{"compound": "a-SiO2 slab with 4.1 surface OH per nm²", "system": "(benzene)(1,3-cyclohexadiene)ruthenium adsorbed, 1.45 nm² cell, gas at 10 Pa", "method": "transition-state theory on ωB97M-V//r²SCAN+rVV10", "remark": "not checked against measurements; one patch of a glass that a learned potential made; the slab has a lower form", "log10 θ_eq of the intact molecule at 250 °C, neglecting reactions": -3.8}
{"compound": "near-interfacial V_O in an amorphous Al2O3/InGaZn4O7 bilayer, both layers amorphous", "system": "3.7 Å into the amorphous InGaZn4O7 from interface 1, at a site bonded to 1 In + 3 Zn, Fermi level at the VBM of amorphous InGaZn4O7, against O2 molecules", "method": "HISS", "remark": "one site in one model; not converged with the cell's size; a lower structure may be missing; not checked against measurements", "formation energy (q = +2) [eV]": -1.89}